First-principles data

Formula & Symmetry & Case & measured & Theory & Remark & Result \\
\hline
mercury tin selenide (HgSnSe) & R3m & - & - & r²SCAN & - & mean electron mass 0.58 m_e \\
WFe2Ni & P4/mmm & +0.8% biaxial strain in the (001) plane & - & GGA-PBEsol & - & net moment 0.40 μB/atom \\
Ge₂SeTe & Pm & - & - & r2SCAN+rVV10 & - & volume 26.9 Å³/atom \\
Fe-Pd-Ni compound Fe₂Pd₃Ni₃ & Pm & - & - & AM05 & - & density of states within about 0.2 eV of the Fermi level 1.048 states/eV per atom; spin polarisation near the Fermi level -64.66 %; largest spin moment on one atom 2.794 μB \\
carbon dioxide & Pa3̄ & P = 1 GPa & - & rev-vdW-DF2 & - & mean electron mass 0.74 m_e \\
Mg-Cr-Rh-Ga compound MgCrRh₄Ga₂ & P4/mmm & - & - & r2SCAN+rVV10 & - & volume 13.6 Å³/atom \\
potassium thallium zinc arsenide (KTlZn₂As₂) & P3̄m1 & - & - & HSE & - & calculated band gap 1.20 eV \\
lithium copper chloride (Li₂CuCl₃) & I4/mmm & - & - & GGA-PBEsol & - & lowest optical phonon at the zone centre (negative if imaginary) -30.67 cm⁻¹; mean electronic relative permittivity 4.248; long-wavelength refractive index (mean over directions) 2.061; birefringence (extraordinary less ordinary index) -0.120 \\
Sr2CuO2I & R-3m & -2.4% biaxial strain in the (0001) plane & - & sX-LDA & - & calculated smallest direct gap 3.513 eV \\
LaFeO3 & Imma & - & LaFeO3 (orthorhombic, Pnma): density 6.63 g/cm³ & GGA-PBEsol & - & density 6.828 g/cm³; mean distance to the nearest neighbour 2.060 Å; lattice constant a 5.473 Å; lattice constant b 7.771 Å; lattice constant c 5.552 Å; mean distance from the Fe site to its 6 nearest neighbours 1.988 Å \\
Mg₄NiRhCo₂Sb₄ & I222 & - & - & r²SCAN & doubtful: it includes the strain energy of another functional's geometry & energy of formation -0.36 eV/atom \\
Sn₂SiSSe₅ & P3m1 & - & - & DFT-LDA & - & volume 22.8 Å³/atom \\
Mg-Ir-Rh-Al compound MgIrRhAl & F4̄3m & biaxially strained by +3% in the (001) plane & - & GGA-PBEsol & - & volume 14.3 Å³/atom \\
Hf-Al compound Hf₃Al & Pm3̄n & in the Nb₃Al lattice & - & r2SCAN+D3(BJ)-ATM & - & density of states within about 0.2 eV of the Fermi level 0.931 states/eV per atom \\
Au-Cu-Al compound AuCu₂Al & P2₁/m & - & - & r²SCAN & - & calculated band gap 0.00 eV \\
Sr-Cu compound SrCu & R3̄m & +1.5% biaxial strain parallel to (0001), zero out-of-plane strain & - & GGA-PBEsol & - & density of states within about 0.2 eV of the Fermi level 0.570 states/eV per atom; mean Fermi velocity 4.843 10⁵ m/s; energy relative to the unstrained cell 2.391 meV/atom; mean in-plane stress, positive in tension 1.145 GPa \\
BiAs2Te3 & P-3m1 & - & - & r2SCAN+D3(BJ) & - & volume 28.8 Å³/atom \\
wurtzite aluminium arsenide & P6₃mc & -2% uniaxial strain parallel to [0001] & - & PET-MAD-S 1.6 (machine-learned potential) & - & energy relative to the unstrained cell 4.100 meV/atom; uniaxial stress, positive in tension -2.833 GPa \\
tungsten aluminum nitride (W₅AlN₆) & P3m1 & - & - & HSE & - & density of states within about 0.4 eV of the Fermi level 0.445 states/eV per atom \\
vanadium silicide (V₂Si) & I4/mmm & - & - & HSE & - & density of states within about 0.2 eV of the Fermi level 0.313 states/eV per atom; mean Fermi velocity 5.389 10⁵ m/s \\
hafnium phosphide (Hf₂P₃) & Cmcm & - & - & MS-PBEl & - & volume 17.8 Å³/atom \\
ilmenite NiTiO3 & R-3 & - & - & HSE & doubtful: two programs disagree under PBEsol & calculated band gap 4.37 eV \\
SrCuTeF & P4/nmm & - & - & r²SCAN & - & calculated smallest direct gap 1.833 eV \\
C₄H₁₀N₄O₂ & P1̄ & P = 4 GPa & - & DFT-LDA & doubtful & hole mass (harmonic mean over directions) 5.758 m_e \\
GaAl₂B₂As₅ & R3m & - & - & HSE & - & onset of strong absorption (10 per μm) 2.977 eV; reflectance at 589 nm 28.91 %; refractive index at 589 nm 3.324; extinction coefficient at 589 nm 0.084; refractive index at 193 nm 2.006; extinction coefficient at 193 nm 3.208 \\
In3BNAs3 & Cm & - & - & r²SCAN & - & density of states within about 0.2 eV of the Fermi level 0.121 states/eV per atom \\
Sr-Rh-Pd compound Sr₂Rh₂Pd & Immm & - & - & PET-OMat-S (machine-learned potential) & - & energy of formation -0.32 eV/atom \\
MoMnCu6 & P-6m2 & on the lattice of MoMnCo6 & - & r2SCAN+rVV10 & - & net moment 0.52 μB/atom \\
tantalum niobium silicide (TaNb₂Si₆) & I2₁2₁2₁ & ordering with I212121 symmetry, 33% of pairs unlike & - & r²SCAN & - & density of states within about 0.4 eV of the Fermi level 0.296 states/eV per atom; energy relative to the C222 order 0.070 meV/atom \\
gadolinium copper oxide (GdCuO₂) & R3̄m & - & - & r²SCAN & - & hole mass (harmonic mean over directions) 1.364 m_e; shear modulus (Hill average) 30.61 GPa; Young's modulus (Hill average) 84.90 GPa; elastic constant C11 184.3 GPa; elastic constant C12 71.55 GPa; elastic constant C13 93.49 GPa \\
Mn-Ir-Al compound MnIr₃Al₂ & P3̄m1 & P = 20 GPa & - & GGA-PBEsol & - & volume 12.5 Å³/atom \\
C₇H₆N₄Te & P1̄ & - & - & MS-PBEl & doubtful & mean electron mass 4.32 m_e \\